{"formula": "strontium yttrium iron oxide (Sr2YFe3O8)", "sg": "P4/mmm", "xc": "r²SCAN+U", "net magnetic moment μ [Bohr magnetons per atom]": 0.00}
{"formula": "claudetite II (arsenic trioxide)", "xc": "r²SCAN+rVV10", "heat capacity per unit mass at constant volume and 298 K [J/g·K]": 0.477}